Simulation summary

crystal, space group, expt., method, remark, formation energy [eV/atom]
MnAlSi, I4mm, -, optPBE-vdW, -, -0.4
Sr3Al2SnGe, Imm2, -, r²SCAN+D3(BJ)-ATM, -, -0.6
NiPt7Al4, Pm, -, DFT (PBEsol), -, -0.8
CuGaSn2O6, R3, -, MACE-MPA-0 (machine-learned potential), -, -1.5
Y3Cu2, Cmmm, -, mBEEF, doubtful: it includes the strain energy of another functional's geometry, -0.2
Cs2AuP, Cmcm, -, DFT (PBEsol), -, -0.5
La3Al3Si, Imm2, -, DFT (r2SCAN), -, -0.6
Rb2K2CdP2, R-3m, -, DFT (r2SCAN), -, -0.5
Tl2VCl3F3, Fmm2, -, DFT (r2SCAN), -, -2.0
Pd4BiP, Cm, -, AM05, doubtful: it includes the strain energy of another functional's geometry, -0.3
Lu2Te3, R-3, -, DFT (PBEsol), -, -1.3
Mo3W5Cr, Imm2, -, r²SCAN+rVV10, -, 0.1
BaMg3, Fm-3m, -, vdW-DF-cx, doubtful: it includes the strain energy of another functional's geometry, -0.1
W6S8Te3Se, Cm, -, r²SCAN+D3(BJ), doubtful: it includes the strain energy of another functional's geometry, -0.7
LaSe2, Immm, -, PET-MAD-S 1.6 (machine-learned potential), -, -2.0
Sc3Au2Al3Zn, Cm, -, r²SCAN+SOC, -, -0.7
WNi12Zn3, P4/mmm, -, DFT (PBEsol), -, -0.1
Ag2SiTe3, Cmc21, -, hybrid DFT (HSE06), -, -0.2
KScSeS, C2/m, -, DFT (r2SCAN), -, -2.0
Sr2BiSbO6, R3, -, DFT (PBEsol), -, -2.1
ZrTi3Mn2, P4/mmm, -, MACE-MPA-0 (machine-learned potential), -, -0.2
BiO2, C2/c, -, DFT (PBEsol), -, -1.1
NaLiTe, Pnma, -, hybrid DFT (HSE06), -, -1.1
TaRuGe, P-6m2, -, hybrid DFT (HSE06), doubtful: it includes the strain energy of another functional's geometry, -0.5
Fe2Si8As3P5, P1, -, DFT (PBEsol), -, -0.3
Mn6Co5Ga, Cmmm, -, hybrid DFT (HSE06), doubtful: it includes the strain energy of another functional's geometry, -0.2
LaPrLi2In10, I4/mmm, -, optPBE-vdW, doubtful: it includes the strain energy of another functional's geometry, -0.3
Sc4RuCu2Ga, R-3m, -, hybrid DFT (HSE06), doubtful: it includes the strain energy of another functional's geometry, -0.5
L21 MnCu2Al, -, -, MACE-MPA-0 (machine-learned potential), -, -0.1
orthorhombic AgInSe2, -, AgInSe2 (I-42d): formation enthalpy -241.8 kJ/mol, DFT (PBEsol), -, -0.4
Co2PdNi4, R-3m, -, DFT (PBEsol), -, 0.1
V2CGe, R3m, -, hybrid DFT (HSE06), doubtful: it includes the strain energy of another functional's geometry, -0.6